vertical Ca(OH)₂/Cu₂WS₄ heterostructure of monolayers by r2SCAN+rVV10 with HSE06 band edges → CBO (Ca(OH)₂ − Cu₂WS₄) 2.87 eV
SiO₂(101) (I-42d) with a GaN(110) (F-43m) overlayer by r2SCAN+rVV10 with HSE06 band edges → VBO (GaN − SiO₂) 1.98 eV, CBO (GaN − SiO₂) -2.84 eV; vs lab value: the interface of GaN with SiO2: valence band offset 2.4 eV (GaN's edge is the higher, ALD film, XPS); the interface of GaN with SiO2 (amorphous): conduction band offset 3.6 eV (in size, film)